Pd (311) surface [Fm-3m, No. 225], 5.8 Å thick by DFT-HSE06 → calculated E_g 0.0 eV; vs lab value: bulk Pd (Fm-3m): band gap 0 eV (a metal, no gap)